Calculated properties

When TiCl<sub>4</sub>·5H<sub>2</sub>O [No. 15] is calculated with HSE, the calculated minimum direct band gap is 3.82 eV and the bandgap calculated with spin–orbit coupling (SOC) is 3.81 eV.
When Rb<sub>4</sub>VTe<sub>4</sub> [No. 137] is calculated with r2SCAN+rVV10, the calculated minimum direct band gap is 0.34 eV and the bandgap calculated with spin–orbit coupling (SOC) is 0.33 eV.
We ran r²SCAN on AgCuHg2F8 [P-1] and found that its calculated minimum direct band gap is 1.17 eV and its bandgap calculated with spin–orbit coupling (SOC) is 0.79 eV.
We ran r²SCAN on Li<sub>3</sub>Eu<sub>2</sub>NbN<sub>4</sub> [No. 15] and found that its calculated minimum direct band gap is 0.37 eV.